DFT results

Formula & Symmetry & Functional & Average volume per atom [A^3/atom] \\
\hline
CaLaS$_2$ & P4/mmm & r2SCAN+SOC & 24.5 \\